{"compound": "NbTiSc", "space_group": "P4/nmm, No. 129", "method": "DFT (r2SCAN)", "Ti–Nb nearest-neighbor distance [Å]": 2.82, "Sc–Ti nearest-neighbor distance [Å]": 3.04}
{"compound": "Au2Rb3CsP2", "space_group": "Pm, No. 6", "method": "r²SCAN+rVV10", "n-type DOS effective mass [m_0]": 0.42, "CB effective density of states at 300 K [cm⁻³]": 6.7e+18, "splitting between the lowest and second-lowest conduction bands [eV]": 0.71, "m_h* [m_0]": 1.8, "hole density-of-states effective mass [m_0]": 1.7, "effective valence band density of states (300 K) [cm⁻³]": 5.4e+19}
{"compound": "AcS", "space_group": "Fm-3m, No. 225", "method": "r²SCAN+rVV10", "formation enthalpy [eV atom⁻¹]": -2.33}
{"compound": "Zn2AgMgY4", "space_group": "R-3m, No. 166", "method": "DFT (r2SCAN)", "ε′(633 nm)": 0.83, "imaginary part of the dielectric function at 633 nm": 17}